First-principles data

r²SCAN-D4//ωB97X-D3(BJ) gives the gas-phase dissociation Mo(allyl)(CO)2 → Mo(allyl)(CO) + CO (remark: not checked against measurements; a ground state's spin is unsure) a bond dissociation energy at 0 K of 2.03 eV.

B2GP-PLYP-D3(BJ)//ωB97X-D3(BJ) predicts that cleavage of the SO–F bond in gas-phase SOF (remark: not checked against measurements) has a bond dissociation energy at 0 K of 3.54 eV.

PBE0-D3(BJ)//ωB97X-D3(BJ) predicts that the gas-phase dissociation AlMe2(PH3) → AlMe2 + PH3 (remark: not checked against measurements) has a bond dissociation energy at 0 K of 0.50 eV.

ωB97M-V//ωB97X-D3(BJ) gives the gas-phase dissociation MgBr(NH2) → MgBr + NH2 (remark: not checked against measurements) a bond dissociation energy at 0 K of 3.59 eV.